| Compound | Symmetry | System | Method | Remark | Result | measured |
|---|---|---|---|---|---|---|
| LiPrO2 | P21/c | magnesium incorporated on the praseodymium sublattice (MgPr) | r2SCAN with HSE06 band edges | - | number of unpaired non-4f electrons (q = +1) 0.00; number of unpaired non-4f electrons (q = 0) 1; number of unpaired non-4f electrons (q = -1) 0.00 | - |
| Pd0.492Ag0.508 | Fm-3m | random substitutional alloy | r²SCAN | - | formation enthalpy -0.06 eV per atom | - |
| LiTiO(PO4) (lithium titanyl phosphate) | Pnma | (001) surface, terminated by half a layer of O, with Ti, O, P, O, Li2O2, O, P, O, Ti and 4 O beneath | r²SCAN | - | outward shift δz of outer O atoms with respect to mid-slab 0.01 angstrom | - |
| Mn2CoGe | Imm2 | (011) surface, Mn-terminated, with Co beneath | r²SCAN | - | electron work function 3.77 eV | - |
| AgInCr4Se8 | F-43m | (110) surface, ending in half a plane of Se over Cr, from the bulk band edges | r²SCAN | - | ionization potential 5.28 eV | - |
| rhombohedral LN | R3c | tantalum incorporated on the lithium sublattice (TaLi) | DD-RSH-CAM | - | ε(4+/3+) − Ev 4.66 eV; Ec − ε(4+/3+) 1.55 eV | - |
| Cs3W2Cl9 | P63/mmc | (0001) surface, ending in Cs over 3 Cl, from the bulk band edges | r2SCAN+U+rVV10 | - | ionization potential 5.79 eV | - |
| 4H-silicon carbide | - | titanium–beryllium defect pair (TiSi–BeSi) | HSE | - | E_bind for EF at the VBM (isolated defects minus complex) 0.22 eV; E_bind for EF at midgap (isolated defects minus complex) 0.22 eV; E_bind for EF at the CBM (isolated defects minus complex) 0.10 eV; E_bind for neutral defects (isolated defects minus complex) 0.22 eV | - |
| TiRh3 | Pm-3m | (110) surface, TiRh-terminated, with 2 Rh beneath and, on the other side, terminated by 2 Rh, with TiRh beneath | r²SCAN | - | average surface energy of the two slab faces 2.53 J/m²; half the trace of the mean surface stress tensor (tensile positive) 1.8 N/m | - |
| hexagonal gadolinia | - | (01-11) surface, O-terminated, with Gd beneath, from the bulk band edges | r²SCAN | - | electron affinity 1.22 eV | Gd2O3 (Ia-3): electron affinity 2.5 eV |
| V3Co20B6 | Fm-3m | (100) surface, terminated by half a layer of V, with B beneath | r²SCAN | - | electron work function 4.38 eV | - |
| BaInGaF6 | P3m1 | Er on In's site, in the growth that favours it most | r2SCAN with HSE06 band edges | further charges may be stable | formation energy E_f of the defect with charge +2 for a Fermi level at the top of the valence band -1.59 eV; formation energy E_f of the defect with charge +1 for a Fermi level at the top of the valence band 1.61 eV; formation energy E_f of the defect with charge 0 for a Fermi level at the top of the valence band 3.33 eV | - |